[r2SCAN] Tl₃Sm (Pm-3m, #221) (remark: metallic, and in good metals electrons carry most of the heat): bulk-to-shear modulus ratio = 2.73, longitudinal acoustic velocity = 2.63 km s⁻¹, shear wave velocity = 1.31 km s⁻¹, average sound speed v_avg = 1.47 km s⁻¹, θD = 145 K, κph,min = 0.32 W/m·K